Computed values

SnSr2Se3 (P-3m1) by r²SCAN+rVV10 → energy separation ΔE to the next valence band 0.86 eV
Zr2Rh2O7 (Fd-3m) by r²SCAN → energy separation ΔE to the next valence band 0.00 eV
Pt3CaO6 (Cmmm) by r²SCAN → energy separation ΔE to the next valence band 0.56 eV
SrO (P6_3/mmc) by r²SCAN → energy separation ΔE to the next valence band 0.21 eV